First-principles data

formula	symmetry	system	lab value	theory	remark	electron affinity [eV]
CdO(110) surface	#216	film thickness 9.0 Å	-	PBE+SOC	-	4.78
1T-GeI2	-	sheet, 4L	-	rev-vdW-DF2	-	4.02
ilmenite-type LiNbO3(0001) surface	#148	film thickness 18.5 Å	LiNbO3 (R3c): electron affinity = 1.5 eV	vdW-DF	-	2.78
GeSiO4(110) surface	#20	film thickness 15.0 Å	-	HSE06@PBE	-	3.79
hexagonal La2O2S(10-11) surface	-	film thickness 6.2 Å	-	DFT (PBEsol)	-	1.75
SnPtS4(110) surface	#74	film thickness 7.6 Å	-	DFT (PBEsol)	-	5.30
SnSSe	-	sheet	-	RPBE	doubtful	5.14
GaSBr	#59	sheet, layer number N = 1	-	DFT (r2SCAN)	-	4.92